monoclinic zirconium dioxide, La–vacancy defect pair (La$_{Zr}$–Vac$_{O}$), charge +2, spin 1/2, on the O site with 3 Zr at a mean 2.09 Å, about C1 symmetry, nucleus: La with 7 O at 2.24 to 3.00 Å, part of the defect, 3.29 Å from the atom with the most spin by DD-PBE0 on HSE06 geometries -> Voronoi atomic spin population ρ -0.003 electrons
indium gallium oxide (amorphous, 3 In per 1 Ga), In atom (bonded to 6 O at 2.15 to 2.64 Å), defect-free, quenched sample 5 by r2SCAN with semicore states (remark: such values missed their lab check, which had only other elements; a learned potential made the glass) -> indium-115 quadrupolar coupling C_Q 283 MHz
indium gallium oxide (amorphous, 2 In per 1 Ga), O atom (bonded to 1 In and 2 Ga; to 2 In and 1 Ga without the defect; 3.50 Å from the defect) at interstitial H (charge -1; as a hydroxyl; nearest metals In at 2.6 Å, In at 2.6 Å, Ga at 2.8 Å, Ga at 2.9 Å and In at 2.9 Å) by HSE06 on r2SCAN geometries (remark: such values missed their lab check; a learned potential made the glass; it may ionize in a larger cell; metals trap two of the electrons, and in HSE06 such forms are almost never as stable as charge +1; includes a lasting rearrangement of the glass) -> ¹⁷O C_Q 4.94 MHz
rutile stannic oxide, Ca interstitial defect, in the lowest form on its migration path by DFT-HSE06 (remark: not checked against measurements) -> relaxation volume of the defect with charge +2, electron chemical potential at the VBM 16.8 Å3, trace of the relaxation volume tensor for q = +2, E$_F$ at the CBM 34.4 Å3
Rh (space group Fm-3m), in tension along [211], other stresses relaxed by DFT-r2SCAN (remark: run without spin, though a magnetic state lies lower at the highest stress; past the first instability in r2SCAN) -> smallest rhodium–rhodium separation at maximum stress between atoms that were neighbours at zero strain 2.61 Å, max. Rh-Rh interatomic distance at max. stress (zero-strain neighbor list) 2.98 Å
disilicon dinitride oxide (Si$_2$N$_2$O), PKA on the N sublattice, sinoite structure, axes c < b < a, bonded to 3 Si, 200-atom cell at 0 K, kicked along [0.24 -0.08 -1], 35° from pointing at a bonded neighbour, on a line that passes 1.0 Å from the Si atom 1.4 Å ahead, one trajectory after a recoil of 20.6 eV by HSE06 on r2SCAN geometries (remark: not checked against measurements) -> stored defect energy after relaxation 2.34 eV
gallium zinc oxide (amorphous, 2 Ga per 1 Zn), Zn atom (bonded to 4 O; 3.82 Å from the defect) at interstitial H (charge +1; as a hydroxyl; nearest metals Zn at 2.3 Å, Ga at 2.4 Å, Zn at 2.5 Å, Ga at 2.7 Å and Ga at 3.2 Å) by DFT-r2SCAN (remark: such values missed their lab check; a learned potential made the glass; includes a lasting rearrangement of the glass) -> C_Q(⁶⁷Zn) 22.8 MHz, asymmetry parameter η of the electric field gradient tensor 0.39
germanium (Ge), S–vacancy pair (S$_{Ge}$–Vac$_{Ge}$), net spin 1 μB at charge -1 and 0 μB at charge -2 by HISS -> ΔQ (-1/-2) 2.74 amu^½ Å, peak atomic displacement for the -1/-2 charge-state pair 0.18 Å
bare GaAs(110), surface As atom (bonded to Ga, and to N of the adsorbate; 0.1 Å above the adsorbate-free surface's top heavy atom) beside reacted NF3 (split into FN (on As and Ga) and 2 × F (on Ga)), coverage 0.74 per nm² by PBEsol ΔSCF on r2SCAN+rVV10 geometries (remark: its lab check passed, but had no case like this; other products may be lower; less sure, as electrons probably drifted into a level that the hole pulls down) -> arsenic 3d5/2 core-electron binding energy shift (ΔCEBE) from the same level in the substrate 0.68 eV
solid Re(C9H18N)O3 (C9H18N has SMILES CC1(C)CCCC(C)(C)[N-]1), molecular crystal, space group Pnma, 4 formula units per primitive cell by r2SCAN+rVV10//rev-vdW-DF2 (remark: the same calculation in rev-vdW-DF2 missed its lab check on differences between like compounds; melting and decomposition are ignored) -> vapour pressure at 25 °C expressed as log₁₀(p/Pa) -3.9, vapour pressure at 75 °C expressed as log₁₀(p/Pa) -1.0, vapour pressure at 125 °C expressed as log₁₀(p/Pa) 1.1, vapour pressure at 175 °C expressed as log₁₀(p/Pa) 2.7, solid–vapour equilibrium temperature at 1 Torr 428 K
Si$_2$H$_6$* dissociation to 2 SiH$_3$* on NiSi(111) (mixed Ni/Si termination) with a PF$_3$ coverage of 2.6 nm⁻², 1.16 nm² cell by r2SCAN+rVV10//rev-vdW-DF2 (remark: the same calculation in rev-vdW-DF2 missed its lab check on clean surfaces' barriers; the surface itself rearranges; the layer rearranges into a higher form than its reference, and a lower one may exist; it binds differently on the clean surface) -> change in apparent activation energy relative to the clean surface, both measured from the gas phase 0.28 eV
amorphous Al2O3 with 7.2 OH per nm², O atom (bonded to C and Ti, and to Al of the surface; O-C 1.45 Å, O-Ti 1.95 Å, O-surface Al 1.84 Å) of intact adsorbed Ti(OiPr)4, coverage 0.45 per nm² by r2SCAN ΔSCF on r2SCAN+rVV10 geometries (remark: not checked against measurements; one small patch, and a learned potential made the glass; the surface is metastable, as it has a lower form; a bond of the surface opens) -> ΔE$_B$(O 1s) relative to O bonded to C and Ti in the free TTIP molecule 1.09 eV, initial-state part of the O 1s shift (relative to O bonded to C and Ti in gaseous Ti(OiPr)4) 1.56 eV, final-state (screening) part of the O 1s shift (relative to O bonded to C and Ti in gaseous Ti(OiPr)4) -0.47 eV
SiH$_3$SiH$_2$ adsorbed at Ru(10$\bar{1}$5) with 2.4 nm⁻² of pre-adsorbed Me-amd, 1.69 nm² cell, Me-amd: N,N'-dimethylacetamidinate by RPBE//rev-vdW-DF2 (remark: the same calculation in rev-vdW-DF2 missed its lab check on clean surfaces; an adsorbate has partly split; an adsorbed state may be short-lived) -> formation energy relative to SiH$_4$(g) and H$_2$(g) -1.32 eV
α-cristobalite SiO2(101) with 4.9 single silanols per nm², band of the Si-O stretch of OH bonded to Si (mixed with the bend of OH bonded to Si; motion of the slab's own bonds; the lower in wavenumber of 2 such; 2 modes per cell) at the reacting site before the step O-H* + Ir(MeCp)(chd) → O-Ir(chd)* + MeCpH (chd = 1,3-cyclohexadiene), 1.6 nm² cell by DFT-PBEsol (remark: such values missed their lab check in r2SCAN+rVV10) -> ω$_{harm}$ (intensity-weighted mean) 891 1/cm
4H-silicon carbide (space group P6$_3$mc), Cl–P defect pair (Cl$_{C}$–P$_{Si}$), 4H polytype, charge -1, spin 1/2, on the hexagonal site of C and the quasi-cubic site of Si, about C1 symmetry, nucleus: Si with 3 C at 1.83 to 1.84 Å and 1 Cl at 2.41 Å, with the most spin by DFT-HSE06 -> Voronoi atomic spin population ρ 0.299 electrons, s-orbital spin population in the atom's PAW sphere 0.012 electrons, l = 1 component of the spin population in the atom's PAW sphere 0.117 electrons, d-projected spin magnetization within the atom's PAW sphere 0.018 electrons
Pt substituted for one Si atom in the top plane of the Si-terminated C49-TiSi$_2$(021) surface, axes a < c < b by RPBE on rescaled rev-vdW-DF2 geometries (remark: the same calculation in rev-vdW-DF2 missed its lab check on pure metals; the real surface would probably be partly covered by its own adatoms) -> formation energy of substitutional Pt on the Si site (referenced to the elemental solids) -0.30 eV, energy of segregation from the corresponding site 5.4 Å deep to this site (negative if favorable) -0.58 eV
iridium (Ir) (space group Fm$\bar{3}$m), cleavage fracture on a (111) plane decorated with La_Ir substitutional defects, 3.91 La per nm² or 1 per 4 primitive cells of the plane, neutral cell, cut between atomic planes 2.22 Å apart, with La in the crystal before cleaving by DFT-r2SCAN (remark: r2SCAN probably overstates the clean faces' magnetism) -> partial charge on lanthanum from Bader analysis 1.30 e, shortest La-Ir interatomic distance 2.718 Å, out-of-plane expansion at the sheet 0.31 Å
Mo(110)/a-SiO$_2$/Mo(110) (+1.8 O/nm²), added B atom (bonded to 2 O at 1.39 to 1.40 Å and 3 Mo at 2.27 to 2.67 Å; 1.7 Å into the amorphous SiO2 from the electrode's outer plane) at interstitial B (1.7 Å into the amorphous SiO2 from the electrode's outer plane) in a stack by r2SCAN ΔSCF (remark: atoms' shifts narrowly missed their lab check; one small model of the interface; the stack has a lower, rebuilt form; includes a wider rearrangement of the stack; the oxide's binding energies are probably too high) -> Fermi-level-referenced B 1s binding energy (calibrated with one measured line) 190.66 eV
gas-phase dissociation SeCl(OSiMe3) → Se(OSiMe3) + Cl by PBE0-D3(BJ)//ωB97X-D3(BJ) (remark: not checked against measurements) -> D_0 2.69 eV
fluorinated monoclinic HfO2(-111), with 18.3 F per nm², one impact of a neutral 5 eV Cl atom, incident along the normal, aimed at a point 0.1 Å from the highest Hf atom, on a line that passes 0.54 Å from F 1.8 Å above the top and 0.10 Å from Hf at the top, slab at 0 K, depths below the host's highest atom, negative above it by r2SCAN molecular dynamics (remark: the total energy wasn't well conserved; one trajectory, not a mean) -> ΔPE at 104.8 fs 3.30 eV, ΔPE at 140.8 fs 2.85 eV, ΔPE at 249.6 fs 2.15 eV, ΔPE at 363.6 fs 1.84 eV, ΔPE at 441.6 fs 1.41 eV, ΔPE at 567.6 fs 1.25 eV
SiMe3(NMe2) adsorbed on Pt(111), with a quarter layer of O in fcc hollows (2×2), coverage 0.94 per nm², intact by r2SCAN+rVV10 -> length of the shortest adsorbate-to-surface H-Pt bond 1.79 Å, largest C-H bond length change, adsorbed minus free molecule 0.123 Å, largest C-N bond length change, adsorbed minus free molecule -0.067 Å, largest Si-N bond length change, adsorbed minus free molecule 0.042 Å
interstitial O$_2$ in a-InGaZnO with In:Ga:Zn = 3:1:1, at a site beside a void where it rests at charge 0 as a triplet O2 molecule, with O bonded to no metal, and O bonded to no metal by DD-PBE0 (remark: a learned potential made the glass; not checked against measurements, and a related check on crystals missed; one site in one model; includes a lasting rearrangement of the glass) -> trap depth E$_c$ − E$_t$ (0/2-) 0.88 eV, trap depth E$_c$ − E$_t$ (-/2-) 1.04 eV
rhodium silicide (RhSi) (space group Pnma), V_Si–Cl complex, Cl next to 6 Rh and 2 Si, including the vacancy's formation, Cl taken from HCl with release of H2, removed Si referred to the pure element by DFT-r2SCAN (remark: not checked against measurements) -> heat of solution without zero-point correction 3.90 eV, solution energy E$_{sol}$ including zero-point energy 3.89 eV
TS geometry for migration of atomic carbon into W(100), 1.2 C atoms/nm², between its most stable site on the surface and that up to 2.15 Å deep by rev-vdW-DF2 -> C z-coordinate relative to the top atoms of the clean slab (positive towards vacuum) -0.31 Å, distance between C and the closest W atom 1.97 Å, net charge on carbon (Bader partitioning) -1.25 e
A-lanthana, N–N defect pair (N$_{O}$–N$_{O}$), charge -1, spin 1/2, on the O site with 6 La at a mean 2.73 Å and the O site with 4 La at a mean 2.39 Å, about Cs symmetry, nucleus: La with 6 O at 2.35 to 2.74 Å and 1 N at 2.74 Å, 2.74 Å from the atom with the most spin, mean of 2 alike by DD-PBE0 on HSE06 geometries (remark: this charge is never the stable one; the isotropic part lacks core polarization) -> A$_{iso}$(¹³⁹La) 22.3 MHz, axial component T of the ¹³⁹La A-tensor (A∥ = a$_{iso}$ + 2T) 14.0 MHz
c-indium(III) oxide, Te on the O site, net spin 0 μB at charge +4 and 1 μB at charge +3 by DD-r2SCAN (remark: it has rearranged away from the named sites; one charge is never the lowest (negative U); from an extrapolated curve; such barriers missed their lab check, and real ones can be far lower) -> electron capture barrier E$_b$ (classical, CCD, initial charge state q = +4) 0.00 eV, electron capture barrier from Marcus theory (initial charge state +4) 0.01 eV
In-Ga-Zn oxide (amorphous, 5:1:6 metal atomic ratio), O atom (of a hydroxyl; neighbours In at 2.19 Å (which has 5 O), In at 2.19 Å (6 O), In at 2.25 Å (5 O); H at 0.969 Å; 0.97 Å from the defect) at interstitial H (charge +1; as a hydroxyl; nearest metals In at 2.5 Å, In at 2.6 Å, In at 2.7 Å, Ga at 2.7 Å and Zn at 3.0 Å), 1 eV broadening, energy scale calibrated to ZnO's measured peak by LAK with a full core hole on r2SCAN geometries (remark: not checked against measurements; a learned potential made the glass) -> absolute height of the 1st of 3 peaks in the oxygen K-edge absorption spectrum 1.75 Mb, X-ray absorption cross-section σ at the 2nd of 3 O K-edge peaks 0.87 Mb, O K-edge XANES intensity at the top of peak 3 of 3 (as a cross section) 0.72 Mb
a single B adatom on Au(100) by RPBE (remark: the same calculation in r2SCAN+rVV10 missed its lab check on barriers; the saddle lies beneath the surface) -> hopping diffusion barrier E$_{hop}$ along the lowest-barrier direction 0.644 eV
2H-tungsten diselenide (space group P6$_3$/mmc), N on the Se site, net spin 1 μB at charge 0 and 0 μB at charge -1 by DD-r2SCAN (remark: such values missed their lab check) -> free-to-bound emission linewidth at 0 K (electron capture in charge state 0) 0.05 eV, PL FWHM (0 K, hole capture, initial charge -1) 0.05 eV
diamond cubic Si (space group Fd-3m), Ga on Si's site next to Pt on Si's site, charge 0, spin 1/2, about Cs symmetry, nucleus: Si with 3 Si at 2.34 to 2.36 Å and 1 Ga at 2.39 Å, 4.01 Å from the atom with the most spin by DFT-HSE06 (remark: the isotropic part lacks core polarization) -> isotropic HFCC of ²⁹Si -28.7 MHz, ²⁹Si anisotropic hyperfine parameter b (with A∥ = a + 2b) -5.68 MHz
added silver atom in amorphous SiO$_2$ of normal density made by bond switching, charge +2, Fermi level at mid-gap, mean over cells' lowest sites by r2SCAN+rVV10 on r2SCAN geometries (remark: not checked against measurements; the glass is a bond-switching model) -> solution energy referenced to bulk Ag 5.59 eV, dissolution energy with respect to a free Ag atom 2.42 eV
gallium zinc oxide (amorphous, 5 Ga per 1 Zn), O atom (bonded to 3 Ga; 3.61 Å from the defect) at interstitial H (charge +1; as a hydroxyl; nearest metals Ga at 2.4 Å, Ga at 2.5 Å, Ga at 2.9 Å, Ga at 3.1 Å and Zn at 3.3 Å) by DFT-r2SCAN (remark: not checked against measurements; a learned potential made the glass; without the cell's charged background, about 0.2 eV higher per unit of positive charge; with the core hole its sign may differ) -> initial-state O 1s core-level binding energy shift relative to the O average in the defect-free film 0.12 eV, initial-state O 1s core-level binding energy shift relative to the same atom in the defect-free structure -0.03 eV